Compound & Space group & Functional & E_f(V_S) at the surface [eV] \\
\hline
Ca2In2S5 & P-3m1 & r2SCAN+rVV10 & 3.01 \\
stibnite Sb2S3 & Pnma & r2SCAN+rVV10 & 1.35 \\